HSE06 on r2SCAN geometries gives a Zn atom (bonded to 4 O; 3.88 Å from the defect) at interstitial H (charge -1; as H on metal; nearest metals Zn at 1.6 Å, Ga at 2.6 Å, Zn at 2.7 Å, Zn at 3.0 Å and Ga at 3.0 Å) in non-crystalline Ga-Zn oxide of metal composition Ga:Zn = 1:5 (remark: such values missed their lab check; a learned potential made the glass; usually not the lowest form at this charge; includes a lasting rearrangement of the glass) a ⁶⁷Zn C_Q of 28.1 MHz.

r2SCAN meta-GGA predicts that a Zn atom (bonded to 4 O; 2.66 Å from the defect) at an O vacancy (charge +2; the missing O was bonded to 1 In, 1 Ga and 1 Zn; nearest metals In at 2.1 Å, Ga at 2.4 Å, Zn at 2.7 Å, Ga at 3.6 Å and Ga at 3.7 Å) in amorphous InGaZnO4 (cooled at 3 K/ps) (remark: such values missed their lab check; a learned potential made the glass; includes a lasting rearrangement of the glass) has a ⁶⁷Zn C_Q of 36.8 MHz and an EFG asymmetry parameter η of 0.41.

LAK on r2SCAN geometries gives a Zn atom (bonded to 5 O; 3.81 Å from the defect) at an O vacancy holding two H (charge 0; as two H on metals; the missing O was bonded to 1 Ga and 3 Zn; nearest metals Ga at 1.7 Å, Zn at 2.2 Å, Zn at 2.4 Å, Zn at 2.5 Å and Zn at 3.3 Å) in non-crystalline Ga-Zn oxide of metal composition Ga:Zn = 1:2 (remark: such values missed their lab check; a learned potential made the glass; includes a lasting rearrangement of the glass) a ⁶⁷Zn C_Q of -13.5 MHz.

LAK on r2SCAN geometries predicts that a Zn atom (bonded to 4 O; 3.74 Å from the defect) at an O vacancy (charge 0; the missing O was bonded to 1 Ga and 3 Zn; nearest metals Zn at 1.5 Å, Zn at 1.6 Å, Zn at 1.9 Å, Ga at 1.9 Å and Zn at 3.7 Å) in non-crystalline Ga-Zn oxide of metal composition Ga:Zn = 1:1 (remark: such values missed their lab check; a learned potential made the glass) has a ⁶⁷Zn C_Q of 32.2 MHz.

HSE06 on r2SCAN geometries gives a Zn atom (bonded to 4 O; 2.51 Å from the defect) at an O vacancy holding two H (charge +2; as one H on metal and a hydroxyl; the missing O was bonded to 2 Ga and 2 Zn; nearest metals Ga at 1.9 Å, Zn at 1.9 Å, Ga at 2.4 Å, Zn at 2.5 Å and Zn at 3.3 Å) in non-crystalline Ga-Zn oxide of metal composition Ga:Zn = 2:1 (remark: such values missed their lab check; a learned potential made the glass) a ⁶⁷Zn C_Q of -21.6 MHz.

r2SCAN meta-GGA gives a Zn atom (bonded to 4 O; 3.68 Å from the defect) at interstitial H (charge -1; as H on metal; nearest metals Zn at 1.6 Å, Zn at 1.8 Å, Zn at 2.7 Å, Zn at 3.0 Å and Ga at 3.1 Å) in a-InGaZnO (In:Ga:Zn = 1:1:4) (remark: such values missed their lab check; a learned potential made the glass; usually not the lowest form at this charge; the sign means little, as η is near 1) a ⁶⁷Zn C_Q of 18.5 MHz and an EFG asymmetry parameter η of 0.91.

LAK on r2SCAN geometries predicts that a Zn atom (bonded to 4 O; 2.87 Å from the defect) at interstitial H (charge -1; as H on metal; nearest metals Zn at 1.5 Å, Zn at 1.8 Å, Zn at 1.9 Å, Zn at 2.9 Å and Zn at 3.4 Å) in a-InGaZnO (In:Ga:Zn = 2:1:3) (remark: such values missed their lab check; a learned potential made the glass; usually not the lowest form at this charge; includes a lasting rearrangement of the glass; the sign means little, as η is near 1) has a ⁶⁷Zn C_Q of -14.8 MHz.

r2SCAN meta-GGA predicts that a Zn atom (bonded to 5 O; 3.02 Å from the defect) at interstitial H (charge -1; as a hydroxyl; nearest metals Zn at 2.5 Å, Zn at 2.6 Å, Zn at 2.6 Å, In at 2.7 Å and In at 2.7 Å) in amorphous In-Zn oxide (In:Zn = 1:2) (remark: such values missed their lab check; a learned potential made the glass; it may ionize in a larger cell; metals trap two of the electrons, and in HSE06 such forms are almost never as stable as charge +1; includes a lasting rearrangement of the glass) has a ⁶⁷Zn C_Q of 12.1 MHz and an EFG asymmetry parameter η of 0.62.